With DFT (PBEsol), we obtain for a neutral Mn-on-Ga antisite in MnGaSi (I4/mmm) (30-atom cell) an electronic density of states near the Fermi level (within about 0.4 eV) of 0.662 states/eV per atom, a spin polarization near the Fermi level of 2.92 %, a total spin magnetic moment of the cell of 3.541 μB and a maximum local spin moment of 3.242 μB.
Calculations on the point defect Sb(Sn) in Ba2Sr3Ga5Sn (P-6m2, hexagonal) (1 in 4) with r2SCAN meta-GGA (remark: doubtful) yield an electronic density of states near the Fermi level (within about 0.4 eV) of 0.266 states/eV per atom.
With r2SCAN meta-GGA, we obtain for the point defect Sn(Al) (7-fold site) in Sr3Au2Al7 (C2/m, monoclinic) (1 in 21) an electronic density of states near the Fermi level (within about 0.4 eV) of 0.383 states/eV per atom.
With HSE06 hybrid DFT, we obtain for Sc5Ge2Te2 (Cmce, orthorhombic) an electronic density of states near the Fermi level (within about 0.4 eV) of 0.634 states/eV per atom.
Calculations on SbP3 (R3m, rhombohedral) with HSE06+D3(BJ) yield an electronic density of states near the Fermi level (within about 0.4 eV) of 0.142 states/eV per atom.
With LAK, we obtain for La3CrO (Pm-3m, cubic) an electronic density of states near the Fermi level (within about 0.4 eV) of 0.913 states/eV per atom, a spin polarization near the Fermi level of 3.22 % and a maximum local spin moment of 4.037 μB.
With rVV10, we obtain for the point defect V(Pt)^{×} (site 2 of 3) in ordered PtSe1.6Te0.4 (P-3m1, trigonal) (45-atom cell) an electronic density of states near the Fermi level (within about 0.4 eV) of 0.341 states/eV per atom.
With r2SCAN meta-GGA, we obtain for a neutral Sb-on-Sc antisite (next to 3 S and 3 Sb) in Sc4SbS3 (P63/mmc) (48-atom cell) an electronic density of states near the Fermi level (within about 0.4 eV) of 0.449 states/eV per atom.